DFT results

[ωB97M-V//ωB97X-D3(BJ)] gaseous SiH2(PH3), name: dihydrido(phosphine)silicon (remark: not checked against measurements): AEA (anion consists of loosely bound fragments) = 0.20 eV, VDE (anion optimizes to a loose complex of fragments) = 1.06 eV
[PBE0-D3(BJ)//ωB97X-D3(BJ)] gaseous S(NHMe)(NEtMe), name: (ethylmethylamido)(methylamido)sulfur (remark: not checked against measurements; the ion is at best metastable): AEA (anion consists of loosely bound fragments) = -0.55 eV, VDE (anion optimizes to a loose complex of fragments) = 1.97 eV
[r2SCAN-D4//ωB97X-D3(BJ)] gaseous GaCpMe2, name: (cyclopentadienyl)dimethylgallium (remark: not checked against measurements): EA_ad = 0.24 eV, first VDE of the corresponding monoanion = 1.24 eV
[r2SCAN-D4//ωB97X-D3(BJ)] gaseous ZrO2, name: zirconium dioxide: EA_ad = 1.59 eV